Relaxed structures from a DFT study of interstitial H near the interface of orthorhombic HfO2(100) on amorphous SiO2

They can include metastable forms and reference structures, such as a clean host or a free molecule. Learned potentials proposed many of the starting structures, and made any amorphous part.

A periodic cell (HHf50O174Si37, charge -1), relaxed in r2SCAN:
262
Lattice="11.2608 0 0 0.0512 11.2991 0 0 0 25.829" pbc="T T T"
O 11.158 10.234 0.034
O 6.707 1.082 0.117
O 2.863 6.019 0.198
O 4.927 7.644 0.217
O 7.234 8.848 0.249
O 9.277 1.907 0.276
O 0.33 6.768 0.329
O 4.872 4.16 0.395
O 2.45 10.925 0.381
Hf 2.405 1.853 0.942
Hf 9.073 4.12 0.938
Hf 1.083 4.958 0.954
Hf 3.55 9.31 1.095
Hf 11.258 8.587 1.186
Hf 6.816 10.697 1.236
Hf 5.883 2.802 1.331
Hf 4.627 5.876 1.299
Hf 10.427 0.626 1.431
Hf 8.204 7.396 1.398
O 8.764 10.714 1.724
O 4.234 1.607 1.753
O 10.863 3.684 1.824
O 6.565 6.203 1.863
O 1.855 8.43 1.887
O 0.96 1.101 2.434
O 7.677 3.328 2.393
O 2.022 3.414 2.409
O 5.322 10.057 2.365
O 9.902 7.909 2.546
O 8.871 5.597 2.558
O 4.157 7.89 2.635
O 6.473 1.022 2.698
O 3.236 5.58 2.678
O 10.999 10.203 2.668
O 0.732 6.105 2.937
O 5.303 4.009 3.004
O 7.493 8.651 2.971
O 3.027 10.678 2.992
O 9.773 1.629 3.101
Hf 4.604 0.525 3.583
Hf 0.275 2.854 3.604
Hf 7.049 5.111 3.631
Hf 2.429 7.309 3.616
Hf 9.255 9.668 3.711
Hf 5.648 8.572 3.943
Hf 7.927 1.821 4.002
Hf 3.435 4.072 4.018
Hf 10.282 6.287 4.012
Hf 1.272 10.849 3.966
O 3.486 1.979 4.416
O 10.303 4.226 4.496
O 5.817 6.508 4.458
O 1.257 8.759 4.494
O 8.083 11.07 4.498
O 0.511 1.3 4.991
O 7.28 3.572 5.031
O 9.543 8.089 5.033
O 5.059 10.327 4.969
O 2.742 5.821 5.117
O 1.676 3.556 5.196
O 8.446 5.819 5.186
O 3.933 8.06 5.215
O 6.165 1.31 5.277
O 10.695 10.35 5.259
O 9.129 2.03 5.744
O 4.671 4.266 5.702
O 0.181 6.522 5.72
O 6.937 8.803 5.652
O 2.474 11.068 5.671
Hf 2.298 1.814 6.253
Hf 9.074 4.084 6.278
Hf 4.574 6.342 6.256
Hf 0.082 8.615 6.271
Hf 6.844 10.871 6.256
Hf 10.321 0.643 6.609
Hf 5.86 2.884 6.643
Hf 8.103 7.423 6.578
Hf 3.642 9.663 6.57
Hf 1.376 5.135 6.658
O 4.13 1.753 7.117
O 10.907 3.987 7.14
O 6.408 6.232 7.098
O 1.919 8.529 7.126
O 8.659 10.777 7.134
O 0.84 1.152 7.546
O 9.889 7.925 7.608
O 5.396 10.211 7.554
O 7.627 3.437 7.693
O 3.168 5.664 7.68
O 8.74 5.673 7.798
O 4.281 7.953 7.797
O 6.513 1.176 7.919
O 2.006 3.402 7.886
O 11.001 10.196 7.857
O 7.537 8.545 8.302
O 3.065 10.815 8.287
O 9.751 1.744 8.408
O 5.258 3.951 8.398
O 0.787 6.249 8.365
Hf 4.721 0.68 8.889
Hf 0.202 2.897 8.918
Hf 6.926 5.204 8.908
Hf 2.552 7.421 8.861
Hf 9.205 9.743 8.901
Hf 10.156 6.37 9.137
Hf 5.707 8.662 9.225
Hf 1.257 10.818 9.164
Hf 3.439 4.069 9.33
Hf 7.922 1.926 9.352
O 5.654 6.558 9.664
O 1.263 8.765 9.664
O 10.202 4.285 9.754
O 3.549 2.035 9.889
O 8.199 11.225 9.86
O 0.681 1.261 10.035
O 5.221 10.444 10.063
O 2.761 5.848 10.248
O 9.606 8.136 10.174
O 7.295 3.721 10.398
O 8.368 5.989 10.379
O 3.905 8.215 10.467
O 10.699 10.355 10.503
O 6.13 1.486 10.575
O 1.605 3.61 10.577
O 6.961 8.896 10.898
O 2.508 10.95 10.948
O 11.131 6.41 11.028
O 4.65 4.302 11.059
O 9.097 2.2 11.2
Hf 2.214 1.623 11.428
Hf 0.171 8.469 11.371
Hf 9.047 4.301 11.483
Hf 4.434 6.432 11.454
Hf 6.585 10.926 11.589
Hf 9.917 0.412 11.819
Hf 8.226 7.619 11.824
Hf 1.319 5.354 11.895
Hf 5.911 3.066 12.106
O 6.37 6.392 12.136
O 1.907 7.684 12.069
Hf 3.06 9.388 12.263
H 1.134 9.799 12.34
O 0.386 1.565 12.487
O 10.839 4.033 12.507
O 8.295 10.972 12.458
O 9.878 8.55 12.782
O 3.15 5.683 12.936
O 4.951 10.385 12.883
O 3.393 1.155 12.981
O 8.806 5.9 12.987
O 6.025 1.237 13.077
O 1.941 3.368 13.242
O 7.499 3.864 13.191
O 4.585 7.741 13.17
Si 0.347 2.904 13.359
Si 6.084 7.26 13.543
O 7.261 8.32 13.501
O 4.618 3.439 13.631
O 10.558 10.96 13.581
Si 4.689 0.507 13.693
O 0.865 5.83 13.823
Si 7.835 5.211 14.12
Si 10.214 9.501 14.102
O 2.675 9.774 14.181
Si 3.206 3.518 14.374
Si 2.35 6.072 14.375
O 6.504 6.061 14.605
O 11.074 2.646 14.818
O 0.263 8.782 14.752
O 2.507 7.409 15.239
Si 1.823 8.88 15.198
O 9.048 9.485 15.226
O 4.71 0.609 15.338
O 2.933 4.849 15.263
O 2.853 2.336 15.446
O 8.697 4.995 15.473
O 0.459 0.263 16.019
Si 11.078 1.726 16.138
Si 4.084 1.77 16.316
O 9.514 1.534 16.524
O 5.057 3.078 16.515
O 9.569 7.301 16.555
Si 9.405 5.714 16.747
Si 9.181 8.87 16.703
O 1.763 9.435 16.738
O 10.784 4.931 17.066
Si 0.574 10.432 17.186
O 0.581 2.574 17.292
O 7.497 3.026 17.272
O 10.407 9.666 17.437
O 7.759 9.043 17.507
Si 6.036 3.512 17.722
O 3.674 1.33 17.838
Si 8.683 2.084 17.787
Si 11.054 3.717 18.114
O 8.612 5.502 18.128
O 6.082 5.082 18.158
O 0.91 11.248 18.546
O 8.039 0.837 18.581
O 9.706 2.981 18.682
O 5.576 2.666 19.022
Si 7.319 5.728 19.027
Si 7.04 8.825 18.955
O 5.422 8.979 19.189
Si 4.247 1.792 19.301
O 0.647 4.228 19.361
O 7.273 7.292 19.374
O 1.188 6.832 19.672
Si 8.382 0.045 19.942
O 7.727 9.893 19.965
Si 0.296 10.889 19.991
O 4.696 0.489 20.125
O 0.483 9.306 20.12
O 10.006 11.204 20.083
O 3.291 2.631 20.333
O 3.026 8.651 20.35
O 7.48 4.967 20.439
Si 1.13 5.365 20.364
Si 1.497 8.16 20.553
Si 4.623 8.715 20.593
O 2.622 5.073 20.879
O 0.954 0.442 21.144
O 5.068 4.343 21.148
O 7.919 0.951 21.174
O 5.128 7.37 21.34
Si 3.561 3.876 21.374
Si 4.657 0.13 21.707
Si 6.552 4.578 21.7
O 0.181 5.438 21.68
O 4.972 9.848 21.703
O 1.09 7.857 22.094
O 3.241 0.454 22.346
O 7.137 3.226 22.329
Si 7.207 1.628 22.418
Si 1.672 0.67 22.552
O 5.742 0.969 22.558
O 6.467 5.739 22.828
Si 0.453 6.553 22.832
Si 5.429 6.984 22.888
O 3.379 3.65 22.976
O 1.376 2.15 23.137
O 8.104 1.359 23.747
O 4.059 6.652 23.657
O 10.345 6.748 23.658
O 6.149 8.194 23.717
O 1.23 10.881 23.654
O 1.6 6.154 23.88
Si 2.515 2.853 24.102
Si 2.8 6.938 24.668
O 3.316 1.739 24.93
O 2.626 8.472 25.14
Si 7.913 1.915 25.232
Si 5.856 8.674 25.218
Si 1.146 11.072 25.239
Si 10.138 6.435 25.251
O 1.884 3.587 25.461
O 10.634 4.784 25.492
O 7.424 3.419 25.576
O 5.186 10.103 25.586
O 0.59 1.245 25.744
O 8.593 5.894 25.791
O 9.645 7.989 25.826

A periodic cell (HHf50O174Si37, charge -1), relaxed in r2SCAN:
262
Lattice="11.2608 0 0 0.0512 11.2991 0 0 0 25.829" pbc="T T T"
O 9.631 7.98 0.005
O 11.149 10.225 0.024
O 6.693 1.072 0.127
O 2.855 6.013 0.197
O 4.92 7.635 0.226
O 9.263 1.898 0.288
O 0.319 6.759 0.335
O 7.224 8.84 0.263
O 4.852 4.144 0.41
O 2.435 10.916 0.393
Hf 2.394 1.842 0.948
Hf 9.061 4.111 0.942
Hf 1.072 4.948 0.952
Hf 3.537 9.3 1.105
Hf 11.246 8.581 1.184
Hf 6.8 10.688 1.249
Hf 5.87 2.788 1.342
Hf 4.614 5.866 1.302
Hf 10.418 0.615 1.433
Hf 8.191 7.382 1.404
O 8.752 10.702 1.731
O 4.217 1.593 1.773
O 10.852 3.672 1.829
O 6.553 6.18 1.867
O 1.843 8.413 1.89
O 0.947 1.091 2.447
O 7.667 3.316 2.403
O 2.009 3.401 2.418
O 5.314 10.049 2.392
O 9.891 7.899 2.548
O 8.858 5.583 2.562
O 4.144 7.878 2.644
O 6.458 1.016 2.702
O 3.226 5.565 2.683
O 10.993 10.192 2.658
O 0.72 6.088 2.942
O 5.289 3.985 3.023
O 7.476 8.624 2.984
O 3.016 10.663 3.011
O 9.761 1.611 3.11
Hf 4.596 0.514 3.598
Hf 0.26 2.841 3.609
Hf 7.032 5.094 3.639
Hf 2.414 7.293 3.619
Hf 9.238 9.66 3.705
Hf 7.912 1.808 4.007
Hf 3.416 4.055 4.025
Hf 10.265 6.274 4.011
Hf 5.631 8.555 3.959
Hf 1.258 10.835 3.972
O 3.461 1.954 4.437
O 10.288 4.208 4.505
O 5.797 6.49 4.466
O 1.237 8.745 4.487
O 8.042 11.05 4.492
O 0.496 1.288 5.016
O 7.261 3.556 5.045
O 9.521 8.074 5.033
O 5.031 10.315 5.003
O 2.722 5.805 5.122
O 1.66 3.537 5.207
O 8.431 5.799 5.188
O 3.918 8.044 5.228
O 10.665 10.342 5.222
O 6.131 1.297 5.273
O 9.106 2.01 5.749
O 4.641 4.242 5.715
O 0.155 6.498 5.723
O 6.907 8.785 5.668
O 2.439 11.04 5.707
Hf 2.285 1.795 6.268
Hf 9.061 4.068 6.284
Hf 4.547 6.323 6.272
Hf 0.062 8.604 6.253
Hf 6.813 10.861 6.257
Hf 10.32 0.627 6.595
Hf 8.075 7.394 6.577
Hf 3.627 9.636 6.597
Hf 5.837 2.868 6.652
Hf 1.348 5.114 6.662
O 4.104 1.728 7.149
O 6.393 6.18 7.093
O 1.908 8.491 7.105
O 8.644 10.762 7.097
O 10.887 3.938 7.153
O 0.832 1.132 7.597
O 9.857 7.922 7.606
O 5.39 10.195 7.616
O 7.615 3.417 7.707
O 3.144 5.632 7.683
O 8.744 5.658 7.809
O 4.26 7.931 7.82
O 11.01 10.167 7.762
O 6.485 1.164 7.899
O 1.972 3.375 7.903
O 7.488 8.49 8.302
O 3.056 10.765 8.339
O 9.734 1.704 8.409
O 5.24 3.924 8.414
O 0.757 6.231 8.352
Hf 9.167 9.71 8.836
Hf 4.724 0.635 8.921
Hf 0.174 2.863 8.939
Hf 6.932 5.189 8.905
Hf 2.494 7.41 8.865
Hf 1.209 10.796 9.135
Hf 10.15 6.4 9.171
Hf 7.899 1.893 9.336
Hf 3.411 4.026 9.322
Hf 5.683 8.655 9.266
O 1.208 8.755 9.63
O 5.659 6.543 9.66
O 10.251 4.307 9.791
O 8.051 11.166 9.771
O 3.49 1.953 9.901
O 0.595 1.216 10.14
O 2.706 5.816 10.233
O 9.562 8.145 10.181
O 5.134 10.421 10.195
O 10.596 10.388 10.249
O 7.274 3.699 10.41
O 8.375 5.956 10.384
O 3.876 8.154 10.481
O 6.117 1.465 10.577
O 1.588 3.534 10.588
O 6.945 8.882 10.921
O 4.606 4.259 11.043
O 11.18 6.499 11.036
O 9.126 2.168 11.125
O 2.343 10.853 11.066
Hf 4.44 6.369 11.416
Hf 0.099 8.641 11.417
Hf 2.212 1.569 11.482
Hf 9.021 4.266 11.48
Hf 6.718 10.913 11.576
Hf 10.115 0.418 11.707
Hf 1.229 5.27 11.826
Hf 8.245 7.591 11.867
Hf 5.917 3.061 12.106
O 6.343 6.293 12.149
O 1.836 8.14 12.217
Hf 3.326 9.439 12.262
O 8.507 10.928 12.356
O 10.828 3.966 12.495
O 11.285 10.248 12.642
O 0.398 1.509 12.667
O 3.004 5.803 12.809
O 9.794 8.446 12.845
O 3.562 1.147 12.899
O 8.802 5.841 12.978
O 5.153 10.386 12.996
O 6.169 1.266 13.097
O 4.59 7.716 13.133
O 1.957 3.357 13.234
O 7.513 3.818 13.207
Si 0.357 2.919 13.428
Si 6.073 7.19 13.539
O 7.219 8.272 13.492
O 4.624 3.506 13.618
Si 4.834 0.539 13.716
O 0.779 5.836 13.749
Si 10.238 9.687 13.992
Si 7.849 5.172 14.138
O 2.723 9.898 14.108
H 10.028 11.171 14.216
Si 2.253 6.155 14.283
Si 3.216 3.584 14.365
O 6.504 6.01 14.614
O 0.252 8.99 14.793
O 11.112 2.762 14.906
O 2.445 7.499 15.117
Si 1.831 9.007 15.11
O 9.029 9.376 15.137
O 2.909 4.954 15.165
O 4.777 0.701 15.347
O 2.887 2.406 15.439
O 8.723 4.998 15.486
O 0.505 0.34 15.987
Si 11.11 1.783 16.19
Si 4.117 1.845 16.32
O 5.071 3.163 16.53
O 9.546 1.58 16.559
O 9.646 7.295 16.589
Si 9.223 8.867 16.624
O 1.847 9.524 16.674
Si 9.44 5.721 16.762
O 10.809 4.922 17.09
Si 0.606 10.46 17.122
O 7.511 3.057 17.289
O 0.617 2.585 17.367
O 10.435 9.707 17.358
O 7.813 9.032 17.488
Si 6.057 3.561 17.745
O 3.689 1.389 17.828
Si 8.697 2.12 17.815
O 8.636 5.503 18.138
Si 11.071 3.733 18.164
O 6.105 5.125 18.19
O 0.932 11.255 18.506
O 8.041 0.873 18.596
O 9.716 3.006 18.726
Si 7.091 8.834 18.931
O 5.587 2.7 19.032
Si 7.358 5.755 19.049
O 5.464 8.967 19.171
Si 4.258 1.823 19.302
O 0.672 4.243 19.403
O 7.335 7.315 19.402
O 1.237 6.842 19.684
Si 8.411 0.059 19.937
O 7.751 9.914 19.948
Si 0.326 10.895 19.951
O 4.693 0.503 20.104
O 0.515 9.313 20.09
O 10.037 11.219 20.051
O 3.305 2.65 20.347
Si 1.157 5.387 20.391
O 3.061 8.67 20.361
O 7.505 4.985 20.459
Si 1.53 8.18 20.554
Si 4.666 8.721 20.578
O 2.64 5.087 20.929
O 0.985 0.433 21.122
O 7.964 0.949 21.191
O 5.09 4.346 21.175
O 5.149 7.375 21.342
Si 3.581 3.883 21.4
Si 4.676 0.137 21.685
Si 6.578 4.588 21.716
O 0.183 5.471 21.687
O 5.029 9.862 21.676
O 1.097 7.888 22.094
O 3.261 0.43 22.346
O 7.175 3.236 22.337
Si 7.228 1.636 22.414
Si 1.69 0.657 22.537
O 5.751 0.998 22.528
O 6.48 5.747 22.847
Si 0.453 6.586 22.835
Si 5.436 6.989 22.89
O 3.401 3.642 23.001
O 1.397 2.137 23.128
O 4.063 6.654 23.658
O 10.346 6.764 23.666
O 6.142 8.203 23.727
O 1.237 10.88 23.65
O 8.095 1.35 23.759
O 1.598 6.172 23.881
Si 2.522 2.839 24.109
Si 2.804 6.939 24.67
O 3.314 1.725 24.947
O 2.629 8.472 25.149
Si 7.899 1.905 25.242
Si 5.846 8.67 25.229
Si 1.139 11.066 25.235
Si 10.13 6.43 25.253
O 1.878 3.575 25.464
O 10.624 4.776 25.494
O 7.409 3.409 25.588
O 5.176 10.096 25.608
O 0.58 1.237 25.75
O 8.584 5.885 25.793

A periodic cell (HHf50O174Si37, charge -1), relaxed in r2SCAN:
262
Lattice="11.2608 0 0 0.0512 11.2991 0 0 0 25.829" pbc="T T T"
O 9.641 7.985 0.022
O 11.16 10.228 0.038
O 6.707 1.073 0.124
O 2.877 6.019 0.182
O 4.933 7.637 0.232
O 9.271 1.89 0.273
O 0.338 6.771 0.343
O 7.233 8.848 0.281
O 4.868 4.15 0.408
O 2.446 10.922 0.399
Hf 9.07 4.114 0.946
Hf 2.401 1.843 0.96
Hf 1.091 4.96 0.969
Hf 3.544 9.304 1.117
Hf 11.248 8.586 1.204
Hf 5.876 2.79 1.343
Hf 4.619 5.867 1.31
Hf 6.804 10.697 1.264
Hf 10.419 0.617 1.442
Hf 8.195 7.384 1.418
O 8.753 10.703 1.748
O 4.224 1.596 1.788
O 10.862 3.674 1.831
O 6.558 6.185 1.873
O 1.849 8.421 1.899
O 7.666 3.317 2.403
O 2.012 3.392 2.428
O 5.319 10.048 2.408
O 0.947 1.088 2.456
O 8.86 5.583 2.568
O 9.892 7.901 2.567
O 6.462 1.015 2.713
O 3.201 5.562 2.665
O 4.147 7.875 2.656
O 10.99 10.195 2.679
O 0.714 6.095 2.95
O 5.284 4 3.016
O 7.479 8.619 3.007
O 3.018 10.666 3.027
O 9.757 1.617 3.113
Hf 4.599 0.511 3.616
Hf 0.257 2.839 3.617
Hf 7.032 5.095 3.644
Hf 2.412 7.295 3.627
Hf 9.237 9.657 3.729
Hf 7.913 1.804 4.021
Hf 3.414 4.054 4.02
Hf 10.262 6.274 4.025
Hf 5.631 8.553 3.978
Hf 1.259 10.833 3.99
O 3.471 1.955 4.455
O 10.28 4.209 4.507
O 5.788 6.486 4.471
O 1.235 8.742 4.501
O 8.047 11.046 4.523
O 0.494 1.284 5.023
O 7.255 3.55 5.041
O 5.03 10.311 5.026
O 2.727 5.8 5.115
O 9.516 8.072 5.057
O 1.655 3.535 5.196
O 8.423 5.8 5.197
O 3.912 8.045 5.247
O 6.131 1.287 5.293
O 10.667 10.333 5.254
O 4.638 4.236 5.718
O 0.16 6.502 5.726
O 6.901 8.778 5.694
O 2.437 11.034 5.727
O 9.107 2.006 5.754
Hf 2.277 1.796 6.277
Hf 9.052 4.065 6.29
Hf 4.537 6.32 6.28
Hf 0.067 8.597 6.277
Hf 6.803 10.85 6.287
Hf 10.309 0.619 6.62
Hf 8.078 7.391 6.6
Hf 3.617 9.633 6.627
Hf 5.813 2.855 6.66
Hf 1.35 5.105 6.657
O 10.883 3.943 7.145
O 6.383 6.188 7.097
O 1.903 8.489 7.128
O 4.095 1.707 7.178
O 8.629 10.753 7.151
O 0.823 1.125 7.598
O 9.862 7.912 7.636
O 7.59 3.412 7.693
O 3.135 5.628 7.68
O 5.38 10.185 7.653
O 8.735 5.652 7.816
O 4.251 7.924 7.845
O 10.997 10.164 7.815
O 6.477 1.133 7.931
O 1.982 3.361 7.875
O 0.754 6.211 8.345
O 7.486 8.497 8.335
O 9.713 1.71 8.398
O 5.215 3.916 8.415
O 3.048 10.755 8.382
Hf 0.175 2.857 8.922
Hf 6.897 5.192 8.895
Hf 2.492 7.373 8.89
Hf 9.187 9.674 8.866
Hf 4.692 0.645 8.969
Hf 10.171 6.367 9.193
Hf 1.214 10.788 9.194
Hf 7.88 1.902 9.322
Hf 5.658 8.654 9.29
Hf 3.39 4.007 9.351
O 5.644 6.554 9.674
O 1.199 8.705 9.653
O 10.207 4.296 9.783
O 8.205 11.185 9.913
O 3.463 1.946 9.982
O 0.563 1.218 10.123
O 2.709 5.789 10.249
O 9.552 8.105 10.223
O 5.097 10.415 10.245
O 10.644 10.297 10.34
O 7.235 3.691 10.371
O 8.34 5.949 10.37
O 1.507 3.529 10.497
O 3.848 8.162 10.526
O 6.122 1.43 10.566
O 6.942 8.891 10.946
O 11.266 6.471 11.029
O 9.062 2.168 11.096
O 4.604 4.272 11.053
O 2.199 10.825 11.129
Hf 8.962 4.258 11.448
Hf 4.408 6.38 11.448
Hf 0.133 8.582 11.432
Hf 9.928 0.373 11.639
Hf 2.086 1.646 11.582
Hf 6.691 10.905 11.627
Hf 8.196 7.53 11.833
Hf 1.209 5.116 11.929
Hf 5.881 3.031 12.095
O 6.342 6.325 12.146
O 1.816 8.251 12.318
Hf 3.316 9.536 12.303
O 10.731 3.941 12.517
O 8.429 10.942 12.531
O 0.23 1.445 12.611
O 2.961 5.845 12.813
O 3.493 0.929 12.904
O 8.752 5.787 12.95
O 9.873 8.128 12.882
O 10.966 10.267 12.903
O 2.124 3.295 12.963
O 6.116 1.229 13.074
O 5.2 10.317 13.07
O 7.455 3.791 13.188
O 4.596 7.707 13.175
Si 10.785 2.625 13.467
O 7.276 8.225 13.54
O 4.649 3.397 13.62
Si 6.076 7.19 13.563
Si 4.814 0.488 13.743
H 9.4 2.15 13.672
O 0.764 5.816 13.802
Si 10.322 9.246 13.993
Si 7.807 5.131 14.116
Si 3.157 3.467 14.233
O 2.739 9.84 14.208
Si 2.252 6.083 14.324
O 6.481 5.977 14.615
O 0.323 8.715 14.839
O 0.194 2.78 14.905
O 2.895 4.82 15.101
O 9.191 9.598 15.1
O 2.529 7.391 15.213
Si 1.901 8.889 15.189
O 4.811 0.672 15.371
O 2.891 2.318 15.371
O 8.728 4.964 15.44
O 0.483 0.321 15.998
Si 11.253 1.843 16.196
Si 4.119 1.846 16.292
O 9.529 7.345 16.419
O 9.649 1.733 16.489
O 5.082 3.155 16.505
Si 9.214 8.935 16.589
Si 9.432 5.754 16.682
O 1.819 9.482 16.723
O 10.827 5 17.035
Si 0.604 10.461 17.147
O 7.533 3.071 17.269
O 0.703 2.648 17.405
O 7.783 9.13 17.383
O 10.434 9.688 17.377
Si 6.068 3.559 17.713
O 3.677 1.423 17.814
Si 8.776 2.193 17.763
Si 11.12 3.824 18.128
O 6.114 5.131 18.14
O 8.646 5.565 18.071
O 8.19 0.904 18.534
O 0.906 11.287 18.513
O 9.762 3.1 18.689
Si 7.085 8.907 18.853
O 5.603 2.708 19.011
Si 7.357 5.802 18.975
O 5.472 9.053 19.152
Si 4.254 1.856 19.283
O 7.321 7.376 19.267
O 0.706 4.366 19.361
O 1.344 6.922 19.708
Si 8.455 0.107 19.908
O 7.802 9.957 19.857
Si 0.351 10.938 19.984
O 4.661 0.529 20.092
O 0.551 9.358 20.111
O 10.067 11.256 20.148
O 3.323 2.69 20.345
O 7.509 5.083 20.41
Si 1.206 5.461 20.392
O 3.107 8.789 20.43
Si 1.587 8.254 20.599
Si 4.721 8.81 20.59
O 2.665 5.114 20.96
O 1.048 0.48 21.123
O 7.918 0.985 21.133
O 5.121 4.367 21.17
O 5.195 7.448 21.331
Si 3.612 3.908 21.412
Si 4.702 0.2 21.68
Si 6.613 4.649 21.679
O 0.201 5.548 21.663
O 5.148 9.942 21.675
O 1.127 7.947 22.128
O 7.265 3.31 22.278
O 3.292 0.411 22.382
Si 7.243 1.71 22.374
O 5.738 1.14 22.488
Si 1.725 0.675 22.558
O 6.507 5.797 22.82
Si 0.474 6.631 22.841
Si 5.46 7.035 22.88
O 3.442 3.657 23.014
O 1.439 2.157 23.143
O 4.081 6.69 23.633
O 8.086 1.389 23.728
O 10.367 6.786 23.678
O 6.16 8.235 23.738
O 1.24 10.899 23.657
O 1.62 6.19 23.873
Si 2.561 2.86 24.127
Si 2.827 6.955 24.664
O 3.345 1.741 24.966
Si 7.906 1.912 25.229
O 2.65 8.484 25.154
Si 5.858 8.68 25.245
Si 1.146 11.072 25.245
Si 10.146 6.438 25.264
O 1.899 3.585 25.479
O 10.64 4.787 25.503
O 7.42 3.414 25.587
O 5.184 10.104 25.627
O 0.59 1.243 25.759
O 8.598 5.89 25.799
